First-principles data

compound	theory	distance from Cu to the nearest Ta [Å]
N-terminated (10-11) surface of epsilon-phase TaN containing one Cu-on-Ta point defect at a depth of 3.3 Å	rev-vdW-DF2	2.82